DFT results

According to PBE+D3(BJ), a two-dimensional (2D) nanosheet of WS<sub>2</sub> (double layer, 180° relative rotation, S facing a hollow of the other layer) has a VBM depth below vacuum of 5.3 eV. At the PBE+D3+SOC level, a two-dimensional (2D) nanosheet of ordered GaSe<sub>0.5</sub>S<sub>0.5</sub> (parallel bilayer, S-on-Ga stacking) (remark: doubtful) shows a VBM depth below vacuum of 5.4 eV. At the LDA level, a two-dimensional (2D) nanosheet of Bi<sub>2</sub>SeTe<sub>2</sub> (parallel bilayer, Te-on-Se stacking) shows a VBM depth below vacuum of 5.3 eV. At the HSE06@PBE level, a two-dimensional (2D) nanosheet of GaSe (double layer, 180° relative rotation, Se facing a hollow of the other layer) shows a VBM depth below vacuum of 5.8 eV. At the HSE06 level, a two-dimensional (2D) nanosheet of WSSe (180°-twisted bilayer, S-on-Se stacking) (remark: doubtful) shows a VBM depth below vacuum of 4.8 eV. According to r2SCAN+D3(BJ), a two-dimensional (2D) nanosheet of ordered In<sub>0.5</sub>Ga<sub>0.5</sub>S<sub>0.5</sub>Se<sub>0.5</sub> (double layer, 180° relative rotation, Se facing a hollow of the other layer) (remark: doubtful) has a VBM depth below vacuum of 6.0 eV. At the PBE+D3(BJ) level, a two-dimensional (2D) nanosheet of MgI<sub>2</sub> shows a VBM depth below vacuum of 6.3 eV. According to HSE06@PBE, a sheet of InGaS2 (two layers, parallel, S over Ga) (remark: doubtful) has a VBM depth below vacuum of 6.2 eV. At the PBE+D3(BJ) level, a two-dimensional (2D) nanosheet of ordered In<sub>0.5</sub>Ga<sub>0.5</sub>S<sub>0.5</sub>Te<sub>0.5</sub> (180°-twisted bilayer, S-on-Te stacking) (remark: doubtful) shows a VBM depth below vacuum of 4.6 eV. At the revPBE+D3(BJ) level, a two-dimensional (2D) nanosheet of ordered AlSe<sub>0.5</sub>S<sub>0.5</sub> (two stacked monolayers, same orientation, selenium over hollow sites) (remark: doubtful) shows a VBM depth below vacuum of 5.8 eV. According to r2SCAN+rVV10, a two-dimensional (2D) nanosheet of SnS<sub>2</sub> (parallel bilayer, S-on-Sn stacking) has a VBM depth below vacuum of 7.1 eV. According to LDA, a two-dimensional (2D) nanosheet of ZrNBr has a VBM depth below vacuum of 6.5 eV.